First-principles data

- NiSi in Pnma, manganese atom occupying a nickel lattice site: optB86b-vdW on r2SCAN geometries (remark: not checked against measurements) solution energy (against bulk Mn and bulk Ni) 0.41 eV
- CuAl₂ in I4/mcm, O bound to the Al vacancy, O next to 3 Al, including the vacancy's formation, O taken from H2O with release of H2, removed Al referred to the pure element: RPBE on rescaled r2SCAN geometries (remark: not checked against measurements) solution energy (without zero-point energy) 0.03 eV, solution energy (with zero-point energy from r2SCAN) -0.17 eV
- one extra Al atom in a BPSG network with three B and two P to every 14 Si, charge +2, Fermi level at mid-gap, mean over cells' lowest sites: HSE06 on r2SCAN geometries (remark: not checked against measurements; the glass is a bond-switching model; charge or spin leaves the guest in some cells) solution energy (against a free Al atom) -2.86 eV
- Pd₂Si in P-62m, interstitial hydrogen, most stable site, H next to 4 Pd, H taken from H2 gas: r2SCAN meta-GGA (remark: not checked against measurements) solution energy (without zero-point energy) 0.71 eV, solution energy (with zero-point energy) 0.71 eV
- Ta2C in P-3m1, interstitial Mo: PBEsol on r2SCAN geometries (remark: not checked against measurements) solution energy (against bulk Mo) 7.24 eV
- Ni₃Si in Pm-3m, interstitial carbon, most stable site, C next to 6 Ni, C taken from diamond: r2SCAN meta-GGA (remark: not checked against measurements) solution energy (without zero-point energy) 1.54 eV
- TiAl₃ in I4/mmm, iridium atom occupying a titanium lattice site: PBEsol on r2SCAN geometries (remark: not checked against measurements) solution energy (against bulk Ir and bulk Ti) 0.22 eV
- isolated Cu atom dissolved interstitially in an amorphous Si-rich SiN:H dielectric (H atomic fraction 13%), charge +1, Fermi level at mid-gap, mean over cells' lowest sites: r2SCAN+rVV10 on r2SCAN geometries (remark: not checked against measurements; the glass is a bond-switching model) solution energy (against bulk Cu) 1.61 eV, solution energy (against a free Cu atom) -2.53 eV